{"compound": "Pb2In3GaO8", "space_group": "R-3m", "method": "GGA-PBEsol", "electron effective mass [m₀]": 0.75}
{"compound": "Ga6PSb3As2", "space_group": "C2", "method": "r²SCAN", "electron effective mass [m₀]": 0.04}